Calculated properties

Bi2Sn3Se6 (R-3m) by the study of doping limits (r²SCAN+rVV10, against HSE06's band edges) => n-type dopability limit below the conduction-band minimum (CBM) 0.166 eV, VBM-referenced Fermi energy at the hole-doping limit 0.12 eV
MgZn₂Se₃ (Cc, monoclinic) by the study of doping limits (r²SCAN+rVV10, against HSE06's band edges) => n-type dopability limit below the conduction-band minimum (CBM) 0.00 eV, VBM-referenced Fermi energy at the hole-doping limit -0.18 eV, lower of the two doping limits, each measured into the gap from its band edge -0.18 eV
AgZnGaSe3 (C222) by the study of doping limits (r²SCAN+rVV10, against HSE06's band edges) => n-type dopability limit below the conduction-band minimum (CBM) 0.44 eV, VBM-referenced Fermi energy at the hole-doping limit 0.26 eV, lower of the two doping limits, each measured into the gap from its band edge 0.26 eV
monoclinic HfO2 (P21/c) by the study of doping limits (r²SCAN, against HSE06's band edges) => n-type dopability limit below the conduction-band minimum (CBM) -0.11 eV, VBM-referenced Fermi energy at the hole-doping limit 0.92 eV, lower of the two doping limits, each measured into the gap from its band edge -0.11 eV
zinc-blende BePo (F-43m) by the study of doping limits (r²SCAN, against HSE06's band edges) => n-type dopability limit below the conduction-band minimum (CBM) 0.96 eV, VBM-referenced Fermi energy at the hole-doping limit -0.86 eV, higher of the two doping limits, each measured into the gap from its band edge 0.96 eV
CdBe₂Se₃ (Fdd2, orthorhombic) by the study of doping limits (r²SCAN, against HSE06's band edges) => n-type dopability limit below the conduction-band minimum (CBM) 0.918 eV, VBM-referenced Fermi energy at the hole-doping limit -0.36 eV
Sc2Se3 (Fddd) by the study of doping limits (r²SCAN, against HSE06's band edges) => n-type dopability limit below the conduction-band minimum (CBM) -0.74 eV, VBM-referenced Fermi energy at the hole-doping limit 0.16 eV
AgCdGaTe₃ (Cm, monoclinic) by the study of doping limits (r²SCAN+rVV10, against HSE06's band edges) => n-type dopability limit below the conduction-band minimum (CBM) 0.16 eV, VBM-referenced Fermi energy at the hole-doping limit -0.06 eV, lower of the two doping limits, each measured into the gap from its band edge -0.06 eV
CuPt-ordered GaAs₀.₅P₀.₅ by the study of doping limits (r²SCAN, against HSE06's band edges) => n-type dopability limit below the conduction-band minimum (CBM) 0.00 eV, VBM-referenced Fermi energy at the hole-doping limit -0.78 eV
K₂HgSnSe₄ (I-42m, tetragonal) by the study of doping limits (r²SCAN+rVV10, against HSE06's band edges) => n-type dopability limit below the conduction-band minimum (CBM) 0.345 eV
CuZnAuSnSe₄ (I-4, tetragonal) by the study of doping limits (r²SCAN+rVV10, against HSE06's band edges) => n-type dopability limit below the conduction-band minimum (CBM) 0.37 eV, VBM-referenced Fermi energy at the hole-doping limit 0.43 eV
delafossite LuAgO₂ by the study of doping limits (r²SCAN, against HSE06's band edges) => n-type dopability limit below the conduction-band minimum (CBM) 1.28 eV, VBM-referenced Fermi energy at the hole-doping limit 0.02 eV
magnesium germanium arsenide (MgGeAs₂) (I-42d, tetragonal) by the study of doping limits (r²SCAN+rVV10, against HSE06's band edges) => n-type dopability limit below the conduction-band minimum (CBM) 0.17 eV, VBM-referenced Fermi energy at the hole-doping limit 0.14 eV
Ag₂ZnSiTe₄ (I-4, tetragonal) by the study of doping limits (r²SCAN, against HSE06's band edges) => n-type dopability limit below the conduction-band minimum (CBM) 0.763 eV, VBM-referenced Fermi energy at the hole-doping limit -0.05 eV
pyrite-type CdS₂ by the study of doping limits (r²SCAN+rVV10, against HSE06's band edges) => n-type dopability limit below the conduction-band minimum (CBM) 1.19 eV, VBM-referenced Fermi energy at the hole-doping limit -0.82 eV, lower of the two doping limits, each measured into the gap from its band edge -0.82 eV
HfGeTe₃ (Pnma, orthorhombic) by the study of doping limits (r²SCAN+rVV10, against HSE06's band edges) => n-type dopability limit below the conduction-band minimum (CBM) 0.00 eV, VBM-referenced Fermi energy at the hole-doping limit -0.43 eV